First-principles data

Within PBE, monoclinic RuCoNi2Si8 (space group No. 10) (-2% isotropic strain within the (001) plane) is found to have a density of states N(E) averaged over approximately EF ± 0.4 eV of 0.253 states/eV per atom.
Within GFN1-xTB (tight binding), trigonal Si3C (space group No. 156) (under biaxial strain of +2.4% in the (0001) plane, other dimensions fixed) is found to have a density of states N(E) averaged over approximately EF ± 0.4 eV of 0.161 states/eV per atom, an elastic strain energy of 14.52 meV/atom and a mean in-plane stress (negative in compression) of 5.631 GPa.
Within SCAN, hexagonal Pd8In3Sn (space group No. 187) (under 4 GPa) is found to have a density of states N(E) averaged over approximately EF ± 0.4 eV of 0.353 states/eV per atom.
monoclinic Y2Sc3InP6 (space group No. 8) was studied in r²SCAN, where its density of states N(E) averaged over approximately EF ± 0.4 eV equals 0.111 states/eV per atom.
monoclinic NbWO4 (space group No. 14) was studied in PW91, where its density of states N(E) averaged over approximately EF ± 0.4 eV equals 0.943 states/eV per atom.
orthorhombic Ti2RhAl3 (space group No. 25) was studied in LDA, where its density of states N(E) averaged over approximately EF ± 0.4 eV equals 0.767 states/eV per atom.
Within PBEsol, trigonal Sr3Nb2ZrO9 (space group No. 164) is found to have a density of states N(E) averaged over approximately EF ± 0.4 eV of 0.220 states/eV per atom.
monoclinic HfTaO4 (space group No. 14) was studied in PBEsol (remark: doubtful), where its density of states N(E) averaged over approximately EF ± 0.4 eV equals 0.465 states/eV per atom.
Within r²SCAN+D3(BJ)-ATM, SnPt3SSe7 (space group P3m1) is found to have a density of states N(E) averaged over approximately EF ± 0.4 eV of 0.164 states/eV per atom.
tetragonal Re3P (space group No. 121) was studied in PBEsol, where its density of states N(E) averaged over approximately EF ± 0.4 eV equals 0.607 states/eV per atom.
Bi (space group Im-3m) was studied in PBE, where its density of states N(E) averaged over approximately EF ± 0.4 eV equals 0.679 states/eV per atom, its intraband plasma frequency ωp (isotropic average) equals 10.02 eV, its directionally averaged resistivity–mean free path product equals 6.654 10⁻¹⁶ Ω m² and its energy difference ΔE with respect to the R-3m phase equals 129.7 meV/atom.
Within LDA (VWN), orthorhombic Co4NiSi10 (space group No. 71) (under 8 GPa) is found to have a density of states N(E) averaged over approximately EF ± 0.4 eV of 0.276 states/eV per atom.
Within AM05, trigonal Hf2Zr3TaN6 (space group No. 156) (-4.5% isotropic strain within the (0001) plane) is found to have a density of states N(E) averaged over approximately EF ± 0.4 eV of 0.313 states/eV per atom, an elastic strain energy of 94.42 meV/atom and a mean in-plane stress (negative in compression) of -31.37 GPa.
monoclinic Nb3AsP2 (space group No. 8) (+3% isotropic strain within the (001) plane) was studied in PBEsol, where its density of states N(E) averaged over approximately EF ± 0.4 eV equals 0.295 states/eV per atom, its elastic strain energy equals 25.96 meV/atom and its mean in-plane stress (negative in compression) equals 8.684 GPa.
Within PBE+D3(BJ), monoclinic TaWSe4 (space group No. 12) (uniaxial strain ∥ [001]: +3%, transverse dimensions constant) (remark: doubtful) is found to have a density of states N(E) averaged over approximately EF ± 0.4 eV of 0.451 states/eV per atom.
trigonal PbVCSn (space group No. 156) (same cell size and shape as PbSiCSn) was studied in PBE, where its density of states N(E) averaged over approximately EF ± 0.4 eV equals 0.573 states/eV per atom.